{"formula": "HfV8W3", "sg": "P3m1", "xc": "PET-OMat-S (machine-learned potential)", "Voigt–Reuss–Hill shear modulus [GPa]": 68.87, "isotropic Young's modulus in the Voigt–Reuss–Hill (VRH) scheme [GPa]": 185.3, "C11 [GPa]": 298.7, "C12 [GPa]": 146.0, "C13 [GPa]": 155.6, "C33 [GPa]": 280.8}
{"formula": "Sc2ZrNiCu2AlGa2", "sg": "Amm2", "xc": "PET-OMat-S (machine-learned potential)", "Voigt–Reuss–Hill shear modulus [GPa]": 48.79, "isotropic Young's modulus in the Voigt–Reuss–Hill (VRH) scheme [GPa]": 126.8, "highest Γ-point phonon frequency of the simulation cell [1/cm]": 303.7, "νH": 0.299, "longitudinal wave velocity of the polycrystalline aggregate [km/s]": 5.314, "aggregate shear-wave velocity VS [km/s]": 2.844}
{"formula": "Sr3Pt", "sg": "P6_322", "xc": "r2SCAN", "Voigt–Reuss–Hill shear modulus [GPa]": 11.96, "isotropic Young's modulus in the Voigt–Reuss–Hill (VRH) scheme [GPa]": 30.21, "C11 [GPa]": 34.97, "C12 [GPa]": 13.28, "C13 [GPa]": 13.29, "C33 [GPa]": 41.82}
{"formula": "TaNb6Co6", "sg": "R-3m", "xc": "PET-OMat-S (machine-learned potential)", "Voigt–Reuss–Hill shear modulus [GPa]": 81.92, "isotropic Young's modulus in the Voigt–Reuss–Hill (VRH) scheme [GPa]": 214.8, "C11 [GPa]": 316.1, "C12 [GPa]": 119.5, "C13 [GPa]": 128.9, "C33 [GPa]": 316.6}
{"formula": "MnFe6PtNi2", "sg": "P4mm", "xc": "SevenNet-0 (machine-learned potential)", "Voigt–Reuss–Hill shear modulus [GPa]": 61.70, "isotropic Young's modulus in the Voigt–Reuss–Hill (VRH) scheme [GPa]": 164.3, "C11 [GPa]": 272.5, "C12 [GPa]": 93.05, "C13 [GPa]": 138.4, "C33 [GPa]": 187.4}
{"formula": "Y3Rh2PdIn3", "sg": "P-62m", "xc": "PET-MAD-S 1.6 (machine-learned potential)", "Voigt–Reuss–Hill shear modulus [GPa]": 30.93, "isotropic Young's modulus in the Voigt–Reuss–Hill (VRH) scheme [GPa]": 83.61, "C11 [GPa]": 129.6, "C12 [GPa]": 75.96, "C13 [GPa]": 82.74, "C33 [GPa]": 106.4}
{"formula": "FeRhCoGa", "sg": "F-43m", "xc": "SevenNet-0 (machine-learned potential)", "Voigt–Reuss–Hill shear modulus [GPa]": 25.49, "isotropic Young's modulus in the Voigt–Reuss–Hill (VRH) scheme [GPa]": 73.35, "C11 [GPa]": 207.8, "C12 [GPa]": 197.3, "C44 [GPa]": 62.11, "νH": 0.439}
{"formula": "CdHg3S2Se2", "sg": "Amm2", "xc": "PET-MAD-S 1.6 (machine-learned potential)", "Voigt–Reuss–Hill shear modulus [GPa]": 13.43, "isotropic Young's modulus in the Voigt–Reuss–Hill (VRH) scheme [GPa]": 37.01, "highest Γ-point phonon frequency of the simulation cell [1/cm]": 260.8, "νH": 0.378, "longitudinal wave velocity of the polycrystalline aggregate [km/s]": 3.122, "aggregate shear-wave velocity VS [km/s]": 1.384}
{"formula": "Pt2Pd7", "sg": "P-31m", "xc": "EAM (force field)", "Voigt–Reuss–Hill shear modulus [GPa]": 59.54, "isotropic Young's modulus in the Voigt–Reuss–Hill (VRH) scheme [GPa]": 163.5, "C11 [GPa]": 315.9, "C12 [GPa]": 179.4, "C13 [GPa]": 157.9, "C33 [GPa]": 311.8}
{"formula": "YRu2GeC", "sg": "Cmcm", "xc": "MACE-MPA-0 (machine-learned potential)", "Voigt–Reuss–Hill shear modulus [GPa]": 56.13, "isotropic Young's modulus in the Voigt–Reuss–Hill (VRH) scheme [GPa]": 151.2, "νH": 0.347}
{"formula": "CaHe2ZrF6", "sg": "Fm-3m", "xc": "PET-MAD-S 1.6+D3(BJ) (machine-learned potential)", "Voigt–Reuss–Hill shear modulus [GPa]": 14.96, "isotropic Young's modulus in the Voigt–Reuss–Hill (VRH) scheme [GPa]": 41.10, "C11 [GPa]": 139.8, "C12 [GPa]": 11.44, "C44 [GPa]": 1.90, "νH": 0.374}
{"formula": "In4GaAl3Sb8", "sg": "Cm", "xc": "PBEsol", "Voigt–Reuss–Hill shear modulus [GPa]": 24.83, "isotropic Young's modulus in the Voigt–Reuss–Hill (VRH) scheme [GPa]": 63.50, "νH": 0.279, "empirical Vickers hardness estimate [GPa]": 3.750}